First-principles data

Calculations on TlTiHF6 (P1) with r2SCAN shifted to the HSE06 gap yield a zero-frequency electronic refractive index of 1.64, a high-frequency relative permittivity of 2.68, a RI at 589 nm of 1.66, a birefringence in the long-wavelength limit of 0.070, a Δn(589 nm) of 0.075 and a V$_d$ of 37.
Calculations on CeBeSc2N4 (Cmcm) with r2SCAN shifted to the HSE06 gap yield a zero-frequency electronic refractive index of 3.11, a high-frequency relative permittivity of 9.68, a RI at 589 nm of 4.06, a birefringence in the long-wavelength limit of 0.113, a Δn(589 nm) of 0.104 and a direct absorption edge (α = 1 μm⁻¹) of 1.80 eV.